First-principles data

- the gas-phase protolysis SiHI2OCH3 + CH3OH → SiI2(OCH3)2 + H2: r²SCAN-D4//ωB97X-D3(BJ) reaction enthalpy at 298 K -110.2 kJ/mol
- A-lanthana, Zr_La, charge 0, spin 1/2, about Cs symmetry, nucleus: La with 7 O at 2.32 to 2.79 Å, 3.72 Å from the atom with the most spin: PBEsol on HSE06 geometries (remark: this charge is never the stable one) net spin on the atom (in its Voronoi cell) 0.012 electrons